{"formula": "GaS on arsenene", "xc": "r2SCAN+rVV10 with HSE06 band edges", "remark": "this method failed a lab check: barrier for holes", "hole barrier from the lower sheet into the upper [eV]": 1.17}
{"formula": "Mo0.25W0.75Se2 on WSSe", "xc": "r2SCAN+rVV10 with HSE06 band edges", "remark": "this method failed a lab check: barrier for holes", "hole barrier from the lower sheet into the upper [eV]": 0.102}
{"formula": "GeI2 on HgI2", "xc": "r2SCAN+rVV10 with HSE06 band edges", "remark": "this method failed a lab check: barrier for holes", "hole barrier from the lower sheet into the upper [eV]": -0.199}
{"formula": "PtSe2 on MoSe2", "xc": "r2SCAN+rVV10 with HSE06 band edges", "remark": "this method failed a lab check: barrier for holes", "hole barrier from the lower sheet into the upper [eV]": 0.190}
{"formula": "MoSi2N4/Bi2Se3 bilayer", "xc": "r2SCAN+rVV10 with HSE06 band edges", "remark": "this method failed a lab check: barrier for holes", "hole barrier from the lower sheet into the upper [eV]": -0.335}
{"formula": "Mo0.5W0.5S2/PtTeS bilayer", "xc": "r2SCAN+rVV10 with HSE06 band edges", "remark": "this method failed a lab check: barrier for holes", "hole barrier from the lower sheet into the upper [eV]": -0.373}
{"formula": "SnO/BiOBr bilayer", "xc": "r2SCAN+rVV10 with HSE06 band edges", "remark": "this method failed a lab check: barrier for holes", "hole barrier from the lower sheet into the upper [eV]": -1.83}
{"formula": "BN/SiH bilayer", "xc": "r2SCAN+rVV10 with HSE06 band edges", "remark": "this method failed a lab check: barrier for holes", "hole barrier from the lower sheet into the upper [eV]": 1.13}